formula & system & method & remark & core-level Si 2p3/2 binding-energy shift (relative to Si bonded to N and 3 C in gaseous SiMe3(NEt2)) [eV] \\
\hline
α-cristobalite SiO$_2$(101) slab with single (Q3) silanols at a coverage of 4.9 nm⁻² & Si atom (in C6H16NSi; bonded to N and 2 C, and to O of the surface) of the adsorbed product of the step O-H* + SiMe3(NEt2) → O-SiMe2(NEt2)* + CH4, surface concentration Γ = 0.61 nm⁻² & PBEsol ΔSCF on r²SCAN+rVV10 geometries & not checked against measurements; the product may have lower forms & 1.08 \\